Simulation summary

Q: What does r2SCAN on HSE06 geometries give for Y on a lattice site in germanium (Ge) (at the measured lattice, charge 0, spin 1/2, about C3v symmetry, nucleus: Ge with 3 Ge at 2.41 to 2.61 Å and 1 Y at 2.69 Å, 3.51 Å from the atom with the most spin, mean of 3 alike) (remark: this charge is never the stable one; probably depends on the cell's size; sensitive to the k-mesh; the isotropic part lacks core polarization)?
A: The a_iso(⁷³Ge) is -21.3 MHz and the ⁷³Ge dipolar hyperfine constant T (A∥ = a_iso + 2T) is -2.85 MHz.

Task: estimate the DD-PBE0 on HSE06 geometries result for a Hg-on-Ge substitution in rutile germanium oxide (charge 0, spin 1, about D2h symmetry, nucleus: Ge with 6 O at 1.84 to 1.93 Å, 2.95 Å from the atom with the most spin, mean of 2 alike) (remark: the isotropic part lacks core polarization).
Answer: a_iso(⁷³Ge) 6.24 MHz and ⁷³Ge dipolar hyperfine constant T (A∥ = a_iso + 2T) -0.06 MHz